{"compound": "near-interfacial V_Ge center in an Al₂O₃-on-Ge(001) stack", "system": "4.7 Å inside the Ge from Ge/Al₂O₃ interface 1 (top (001) face of Ge), site with 4 bonds to Ge", "method": "hybrid DFT (HSE06)", "remark": "one site in one model; one charge is only metastable; includes a wider rearrangement of the stack; not converged with the cell's size; this method missed its lab check", "vertical level above valence band of Ge (charge -3 to -4) [eV]": 0.99, "relaxation energy after the vertical transition (charge -3 to -4) [eV]": 0.11, "vertical level above valence band of Ge (charge -4 to -3) [eV]": 0.77, "relaxation energy after the vertical transition (charge -4 to -3) [eV]": 0.10, "mass-weighted displacement ΔQ between the charge states (-3/-4) [amu^½ Å]": 2.0}